Simulation summary

Task: estimate the PET-OMAD-S (machine-learned potential) result for CuIr in P4/mmm.
Answer: transverse wave speed cT in a polycrystalline solid 2.224 km/s and Debye temperature (elastic) 317.5 K

Q: What does PBEsol give for Al4Ir3Rh in Im-3m?
A: The transverse wave speed cT in a polycrystalline solid is 3.059 km/s and the Debye temperature (elastic) is 428.9 K.

Task: estimate the PBEsol result for Ga3P2As in I-4m2.
Answer: transverse wave speed cT in a polycrystalline solid 3.292 km/s and Debye temperature (elastic) 394.4 K

Q: What does PBEsol give for α-beryllium sulphate ((001) biaxial strain, ε = +2.4%)?
A: The transverse wave speed cT in a polycrystalline solid is 3.655 km/s and the Debye temperature (elastic) is 516.0 K.

Q: What does PBEsol give for AgBr2Cu in P4/mmm?
A: The transverse wave speed cT in a polycrystalline solid is 1.355 km/s and the Debye temperature (elastic) is 166.2 K.

Q: What does PBEsol give for B2NP in P3m1 (uniaxial strain ε = +2.4% along [1-100])?
A: The transverse wave speed cT in a polycrystalline solid is 7.516 km/s and the Debye temperature (elastic) is 1191 K.

Q: What does PBEsol give for As4La3Sc in Pm-3m?
A: The transverse wave speed cT in a polycrystalline solid is 2.685 km/s and the Debye temperature (elastic) is 297.2 K.

Q: What does PET-OMAD-S (machine-learned potential) give for CN3Ti4 in Pm-3m?
A: The transverse wave speed cT in a polycrystalline solid is 5.798 km/s and the Debye temperature (elastic) is 905.9 K.

Q: What does PBEsol give for TaW3 in Cmmm?
A: The transverse wave speed cT in a polycrystalline solid is 2.643 km/s and the Debye temperature (elastic) is 348.2 K.

Q: What does PET-OMAD-S (machine-learned potential) give for ordered CuI0.25Br0.75 in P-43m?
A: The transverse wave speed cT in a polycrystalline solid is 1.502 km/s and the Debye temperature (elastic) is 177.8 K.

Task: estimate the LDA result for Co4ScSi4Zr in Cmmm.
Answer: transverse wave speed cT in a polycrystalline solid 4.166 km/s and Debye temperature (elastic) 587.8 K

Task: estimate the PET-OMAD-S (machine-learned potential) result for K8Se3S in Pm-3m.
Answer: transverse wave speed cT in a polycrystalline solid 1.943 km/s and Debye temperature (elastic) 196.0 K

Task: estimate the PET-OMAD-S (machine-learned potential) result for ordered Li2Se0.25S0.75 in Pm-3m.
Answer: transverse wave speed cT in a polycrystalline solid 3.814 km/s and Debye temperature (elastic) 500.9 K

Q: What does LDA give for MgPb3Se4 in Pm-3m?
A: The transverse wave speed cT in a polycrystalline solid is 2.061 km/s and the Debye temperature (elastic) is 230.6 K.

Task: estimate the PBEsol result for NaInO2 (sodium indate) in R-3m (uniaxial strain ε = -0.75% along [0001]).
Answer: transverse wave speed cT in a polycrystalline solid 3.244 km/s and Debye temperature (elastic) 464.1 K

Task: estimate the PBEsol result for ordered Mg0.5Zn0.5Se in P3m1 ((0001) biaxial strain, ε = -1%).
Answer: transverse wave speed cT in a polycrystalline solid 2.095 km/s and Debye temperature (elastic) 243.6 K

Task: estimate the LDA result for CsI3Rb2 in P-3m1.
Answer: transverse wave speed cT in a polycrystalline solid 1.460 km/s and Debye temperature (elastic) 140.7 K

Task: estimate the PET-OMAD-S (machine-learned potential) result for ordered RbI0.25Cl0.75 in Pm-3m.
Answer: transverse wave speed cT in a polycrystalline solid 1.555 km/s and Debye temperature (elastic) 151.8 K

Task: estimate the PBEsol result for ordered Mg2Si0.5Ge0.5 in P4/mmm.
Answer: transverse wave speed cT in a polycrystalline solid 4.100 km/s and Debye temperature (elastic) 485.8 K

Q: What does PBE give for Y2LuB6 in R-3m?
A: The transverse wave speed cT in a polycrystalline solid is 4.937 km/s and the Debye temperature (elastic) is 709.0 K.

Q: What does PBEsol give for GaBP2 in P3m1 (+1% biaxial strain in the (0001) plane)?
A: The transverse wave speed cT in a polycrystalline solid is 4.602 km/s and the Debye temperature (elastic) is 602.4 K.

Task: estimate the PET-OMAD-S (machine-learned potential) result for Ta3V in Fm-3m.
Answer: transverse wave speed cT in a polycrystalline solid 1.246 km/s and Debye temperature (elastic) 165.4 K

Task: estimate the PET-OMAD-S (machine-learned potential) result for C3NZr4 in Pm-3m.
Answer: transverse wave speed cT in a polycrystalline solid 4.716 km/s and Debye temperature (elastic) 669.9 K

Q: What does PBEsol give for AlBaGeH in P3m1 ((0001) biaxial strain, ε = +1%)?
A: The transverse wave speed cT in a polycrystalline solid is 2.877 km/s and the Debye temperature (elastic) is 342.1 K.

Q: What does PET-OMAD-S (machine-learned potential) give for FHNa2 in P4/mmm?
A: The transverse wave speed cT in a polycrystalline solid is 3.577 km/s and the Debye temperature (elastic) is 497.1 K.

Q: What does PET-OMAD-S (machine-learned potential) give for SrCaW2O8 in I-4?
A: The transverse wave speed cT in a polycrystalline solid is 2.228 km/s and the Debye temperature (elastic) is 311.0 K.

Task: estimate the MACE-MPA-0 (machine-learned potential) result for RhRu3 in Pm-3m.
Answer: transverse wave speed cT in a polycrystalline solid 4.124 km/s and Debye temperature (elastic) 564.6 K

Task: estimate the PBEsol result for ordered YAs0.5P0.5 in P4/mmm.
Answer: transverse wave speed cT in a polycrystalline solid 3.374 km/s and Debye temperature (elastic) 391.8 K

Q: What does PET-OMAD-S (machine-learned potential) give for ordered K1.25Na0.75S in P-43m?
A: The transverse wave speed cT in a polycrystalline solid is 2.166 km/s and the Debye temperature (elastic) is 234.2 K.

Q: What does r2SCAN give for ordered AlAs0.5Sb0.5 in P-4m2?
A: The transverse wave speed cT in a polycrystalline solid is 3.078 km/s and the Debye temperature (elastic) is 343.3 K.

Q: What does PBEsol give for Ge3Hf4S4Si in I-42m?
A: The transverse wave speed cT in a polycrystalline solid is 3.226 km/s and the Debye temperature (elastic) is 416.4 K.

Task: estimate the PBEsol result for B2 YAu in Pm-3m.
Answer: transverse wave speed cT in a polycrystalline solid 1.833 km/s and Debye temperature (elastic) 217.5 K